{"compound": "scheelite calcium wolframate (1 0 1)", "system": "slab thickness = 14.2 Å", "method": "vdW-DF-C09", "valence band maximum below the vacuum level [eV]": 5.98}